DFT-r2SCAN run on NaNbO3 (Pm-3m) finished: calculated band gap = 2.09 eV [measured: optical gap = 3.29 eV (cubic, powder, polymerised gel synthesis, UV-visible absorption)]